{"formula": "a-HfO₂ slab with 6.7 surface OH per nm²", "case": "reaction O-H* + HfCp(NMe2)3 → O-Hf(C5H5)(NMe2)2* + HNMe2 (HfCp(NMe2)3 = (cyclopentadienyl)tris(dimethylamido)hafnium) at a full inhibitor layer of acetic acid (bound by AcOH + OH* → C2H3O2* + H2O; 6.7 per nm²), less one molecule per cell,, A = 1.19 nm², P = 10 Pa", "xc": "transition-state theory on r2SCAN+rVV10", "remark": "not checked against measurements; a surface atom is drawn up, over an unknown barrier; from a constrained structure, not a true saddle; one patch of a glass that a learned potential made; other bonds change too; the inhibitors move aside, over an unknown barrier; the top may be a constrained point on the way into the layer; with estimated vibrations", "log10 of the reverse rate constant in s⁻¹ (250 °C)": -4.8}
{"formula": "TiN (100), bare", "case": "reaction 2 PC6H6O3* → PC6H6O2* + PC6H5O3* + HO* at a full inhibitor layer of phenylphosphonic acid (bound by PhPO3H2 → PC6H6O3* + ½ H2; 4.5 per nm²), 1.78 nm² surface unit cell", "xc": "transition-state theory on rev-vdW-DF2//r2SCAN+rVV10", "remark": "r2SCAN+rVV10 missed its lab check on layers' densities and losses; a higher saddle may lie on the way; other bonds change too; with estimated vibrations", "Arrhenius activation energy of the forward reaction (250 °C) [eV]": 1.74, "log10 of the rate constant of the forward reaction in s⁻¹ (250 °C)": -2.5, "log10 of the forward rate per site in s⁻¹, ignoring the reverse reaction (250 °C)": -2.5}
{"formula": "a-SiO₂ slab with 4.1 surface OH per nm²", "case": "reaction O-H* + MoO2Cl2 → O-MoO2Cl* + HCl at a full inhibitor layer of phenylphosphonic acid (bound by PhPO3H2 + OH* → PC6H6O3* + H2O; 3.4 per nm²), less one molecule per cell,, 1.45 nm² surface unit cell", "xc": "HSE06-D3(BJ)//r2SCAN+rVV10", "remark": "not checked against measurements; one patch of a glass that a learned potential made; the slab has a lower form", "transition-state energy (relative to the separated reactants) [eV]": 0.02, "activation barrier (from the adsorbed state) [eV]": 1.56, "reaction energy (from the separated reactants to the adsorbed products) [eV]": -0.01, "reaction energy (from the separated reactants to the separated products) [eV]": -0.04}